Computed values

compound & space group & case & theory & result \\
\hline
Cs3K2AgSb2 & R-3m & -4.5% biaxial strain in the (0001) plane & TPSSh & mean atomic volume 39.6 Å^3/atom \\
orthorhombic ordered AuIn0.5Ga0.5O2 & Pnnm, No. 58 & - & PET-MAD-S 1.6+D3(BJ) (machine-learned potential) & bulk modulus 152 GPa \\